DFT results

## tetragonal TaAlPtO₆ [P4₂nm]
r²SCAN with spin–orbit coupling results
intrinsic electron or hole concentration at 900 K: 2.7e+16 per cm³

## rhombohedral BiSiTe₃ [R3̄]
r²SCAN with spin–orbit coupling results
remark: The undoped crystal's own electrons and holes change the coefficient by 10 μV/K or more up to 10¹⁹ per cm³ at 600 K and up to 10¹⁹ at 900 K, and the second set's often at heavier doping and lower temperature too. Those values, of which some even have their sign reversed, hang on the gap, and on giving electrons and holes the same relaxation time. r2SCAN usually makes a gap too narrow. HSE06 gives these bands a gap of 0.39 eV
intrinsic electron or hole concentration at room temperature: 9.4e+15 per cm³
intrinsic electron or hole concentration at 600 K: 7.5e+17 per cm³
intrinsic electron or hole concentration at 900 K: 5.4e+18 per cm³

## cubic ordered Hg₀.₂₅Cd₀.₇₅Te [P4̄3m]
HSE06 with spin–orbit coupling results
intrinsic electron or hole concentration at 600 K: 3e+15 per cm³
intrinsic electron or hole concentration at 900 K: 8.6e+16 per cm³

## orthorhombic ordered Cd₀.₇₅Zn₀.₂₅O [Cmmm]
r²SCAN with spin–orbit coupling results
remark: The undoped crystal's own electrons and holes change the coefficient by 10 μV/K or more up to 10¹⁹ per cm³ at 300 K, up to 10²⁰ at 600 K and up to 10²⁰ at 900 K, and the second set's often at heavier doping and lower temperature too. Those values, of which some even have their sign reversed, hang on the gap, and on giving electrons and holes the same relaxation time. r2SCAN usually makes a gap too narrow. HSE06 gives these bands a gap of 0.92 eV
intrinsic electron or hole concentration at room temperature: 1.4e+18 per cm³
intrinsic electron or hole concentration at 600 K: 1.1e+19 per cm³
intrinsic electron or hole concentration at 900 K: 2.9e+19 per cm³

## monoclinic ScPdLaTe₃ [P2₁/m]
HSE06 with spin–orbit coupling results
intrinsic electron or hole concentration at room temperature: 2.3e+19 per cm³
intrinsic electron or hole concentration at 600 K: 3.7e+19 per cm³
intrinsic electron or hole concentration at 900 K: 5.9e+19 per cm³

## orthorhombic PtTaS₅ [Cmcm]
r²SCAN with spin–orbit coupling results
remark: The undoped crystal's own electrons and holes change the coefficient by 10 μV/K or more up to 10²⁰ per cm³ at 300 K, up to 10²¹ at 600 K and up to 10²¹ at 900 K, and the second set's often at heavier doping and lower temperature too. Those values hang on the overlap, and on giving electrons and holes the same relaxation time. r2SCAN can close a real gap. HSE06 gives these bands no gap
intrinsic electron or hole concentration at room temperature: 2.7e+21 per cm³
intrinsic electron or hole concentration at 600 K: 2.8e+21 per cm³
intrinsic electron or hole concentration at 900 K: 2.8e+21 per cm³

## tetragonal PtSe [P4₂/mmc]
HSE06 with spin–orbit coupling results
intrinsic electron or hole concentration at 600 K: 3.3e+15 per cm³
intrinsic electron or hole concentration at 900 K: 2.1e+17 per cm³

## BaSn3Te4 [Cmmm]
r²SCAN with spin–orbit coupling results
remark: The undoped crystal's own electrons and holes change the coefficient by 10 μV/K or more up to 10¹⁸ per cm³ at 600 K and up to 10¹⁹ at 900 K, and the second set's often at heavier doping and lower temperature too. Those values, of which some even have their sign reversed, hang on the gap, and on giving electrons and holes the same relaxation time. r2SCAN usually makes a gap too narrow. HSE06 gives these bands a gap of 0.41 eV
intrinsic electron or hole concentration at room temperature: 7e+15 per cm³
intrinsic electron or hole concentration at 600 K: 4e+17 per cm³
intrinsic electron or hole concentration at 900 K: 3.6e+18 per cm³